{"compound": "gaseous Sc(OH)(OiPr)2⁻", "system": "doublet, anion of: hydroxodiisopropoxoscandium", "method": "ωB97X-D3(BJ)", "Hirshfeld charge of the scandium atom [e]": 0.16, "sum of Hirshfeld atomic charges over the OH ligand [e]": -0.36, "Hirshfeld charge on each isopropoxo ligand [e]": -0.41, "Hirshfeld spin density on Sc": 0.92, "Hirshfeld ρs(OH ligand)": 0.02, "Hirshfeld spin population on each isopropoxo ligand": 0.03}